Calculated properties

When GaSb [P6_3mc, hexagonal] (same cell size and shape as InSb) is calculated with N12-SX, the theoretical bandgap energy is 0.0 eV. Experiment gives unstrained GaSb (zincblende, F-43m) a band gap of 0.75 eV (300 K, direct).

When C49 ZrSi2 is calculated with DFT-r2SCAN, the room-temperature resistivity is 17 micro-ohm cm. Experiment gives it a resistivity of 35 μΩ cm.